First-principles data

| Crystal | Case | Functional | Remark | Stable charge state q at E_F = E_V (GaN) [e] | Stable charge state at the CBM of GaN [e] |
|---|---|---|---|---|---|
| N vacancy with added F near the interface of pseudomorphic Al0.25Ga0.75N on GaN(0001) | 1.6 Å into the GaN from interface 1, the Ga face, (0001), of GaN against Al0.25Ga0.75N | DFT-r2SCAN | one site in one model; shallow levels aren't counted | 2 | 0.00 |